Computed values

According to r2SCAN + T-matrix and Boltzmann transport, Mg_i in wurtzite ZnO (defects of charge +2 at 1×10²⁰ cm⁻³, no scattering by free electrons or holes, mean over crystal directions) (remark: this method missed its lab check on dopants that give free carriers; the defect's scattering is probably a little low; rough, as an atom is too loosely held to be harmonic) has a reduction in lattice thermal conductivity at room temperature of 45 % and a Δ(1/κ) at room temperature of 17 m K/kW.
According to r2SCAN+rVV10//rev-vdW-DF2, AlCl2 on the Al/Ir-terminated (110) surface of IrAl at an initial F coverage of 11.7 atoms nm⁻² (slab area 1.02 × 10⁻¹⁴ cm² per cell) (remark: the same calculation in rev-vdW-DF2 missed its lab check on clean surfaces; the surface itself rearranges; an adsorbed state may be short-lived; the layer has a lower arrangement that the search missed; may include a further rebuilding of the surface) has a formation energy w.r.t. Al(s) + HCl(g) + H2(g) of -5.27 eV.
At the HSE06 on r2SCAN geometries level, Ta_i at the core of the vacancy-type Frank partial dislocation in Si in #227 (Burgers vector 1/3⟨111⟩, line along ⟨110⟩, fault plane (111), core structure: 5/7 ring, with every atom fourfold, one defect per 15.4 Å of line) (remark: the same calculation in r2SCAN missed its lab check) shows a binding energy to the dislocation in charge state 0 (positive = attractive) of 1.73 eV, a binding energy to the dislocation in charge state +1 (positive = attractive) of 1.70 eV and a binding energy to the dislocation in charge state -1 (positive = attractive) of 2.10 eV.
According to TASK, an O vacancy with added N near the interface of amorphous Hf0.5Zr0.5O2 on amorphous SiO2 (1.2 Å into the amorphous Hf0.5Zr0.5O2 from interface 1) (remark: one site in one model; a metastable level in HSE06; the defect moves or rebonds away from this site; includes a wider rearrangement of the stack; the same calculation in HSE06 missed its lab check) has an ε(+1/0) − E_VBM, a-Hf0.5Zr0.5O2 of 1.28 eV.
At the rev-vdW-DF2 level, atomic F coadsorbed with 3.9 preadsorbed N atoms per nm² on Ir(111) (slab area 1.03 × 10⁻¹⁴ cm² per cell) shows a total net Bader charge summed over the adsorbate atoms of -0.55 e, an adsorption-induced work function change of 0.36 eV and a wavenumber of the stiffest harmonic adsorbate mode of 510 cm^-1.
According to HSE06 ΔSCF on r2SCAN+rVV10 geometries, an F atom (bonded to C, and to Hf of the surface) of intact adsorbed CF4 on fluorinated monoclinic HfO2(001) surface with 7.6 bridging F atoms per nm² (coverage 0.95 × 10¹⁴ cm⁻²) (remark: not checked against measurements; one of several forms of this termination; the surface is metastable, as it has a lower form) has a F 1s binding energy shift relative to F bonded to C in gas-phase CF4 of -0.51 eV.
At the DFT (r2SCAN) level, mode I cleavage on (001) in PtSi in #62 (MnP structure, setting with c > a > b, interlayer spacing 0.98 Å at the cut, Si termination on both surfaces) (remark: in r2SCAN the structure is unstable, or nearly so, even before it's strained) shows an unrelaxed separation energy at an opening displacement of 1.05 Å of 2.226 J/m^2, an unrelaxed separation energy at an opening displacement of 1.4 Å of 2.765 J/m^2, an unrelaxed separation energy at an opening displacement of 1.9 Å of 3.226 J/m^2, an unrelaxed separation energy at an opening displacement of 2.6 Å of 3.492 J/m^2, an unrelaxed separation energy at an opening displacement of 3.6 Å of 3.602 J/m^2 and an unrelaxed cleavage energy at full separation of 3.648 J/m^2.
According to r2SCAN ΔSCF on r2SCAN+rVV10 geometries, a surface O atom (bonded to 2 Si, and to Mg of the adsorbate; 0.5 Å below the adsorbate-free surface's top heavy atom) beside intact adsorbed MgCp2 on dried amorphous SiO2, with strained, exposed Si and 1.4 free OH per nm² (coverage 0.69 per nm²) (remark: its lab check passed, but had no case like this; one small patch, and a learned potential made the glass; the surface is metastable, as it has a lower form; partly dissociated, with a bond stretched by over 18%; at best metastable, as a reacted form is lower) has an O 1s binding energy (referenced to the vacuum level of the adsorbate-free surface, calibrated to one measured line) of 537.30 eV, an O 1s relative binding energy (substrate line set to zero) of -0.87 eV, an O 1s XPS shift due to initial-state effects, measured from the substrate's own peak of -0.23 eV and a final-state (screening) contribution to the O 1s binding energy shift from the substrate line of -0.64 eV.